Calculated properties

Q: What does CCSD(T)//ωB97X-D3(BJ) give for the reaction Co(CO)2(NO)(PH3)(g) → Co(CO)2(PH3)(g) + NO(g) (remark: not checked against measurements; some of this molecule's thresholds have a large triples correction; spin-contaminated)?
A: The bond dissociation energy at 0 K is 2.35 eV.